Simulation summary

initially bare Ir(100), after adsorbing 6.8 H per nm², 1.18 nm² cell by rev-vdW-DF2//r2SCAN+rVV10 (remark: r2SCAN+rVV10 missed its lab check on level shifts) => electronic work function 5.73 eV, Φ(modified) − Φ(unmodified) -0.07 eV